According to GGA-PBEsol, LaNiC2 (Amm2) (r²SCAN geometry, a < b < c setting) has a product ρλ of resistivity and mean free path (constant mean free path, along a) of 12.3 ×10⁻¹⁶ Ω m², a product ρλ of resistivity and mean free path (constant mean free path, along b) of 17.3 ×10⁻¹⁶ Ω m², a product ρλ of resistivity and mean free path (constant mean free path, along c) of 21.1 ×10⁻¹⁶ Ω m² and a product ρλ of resistivity and mean free path (constant mean free path, from the conductivity's mean over directions) of 16.1 ×10⁻¹⁶ Ω m².